Q: What does r²SCAN+rVV10 give for B2 O2 S1 (space group R3̄c)?
A: The theoretical density is 1.88 g/cm^3, the energy relative to competing phases is 69 meV/atom and the E_coh per atom is 6.09 eV/atom.

Q: What does r²SCAN+rVV10 give for trirutile Bi₂MgO₆?
A: The shear modulus is 70 GPa and the Young's modulus is 181 GPa.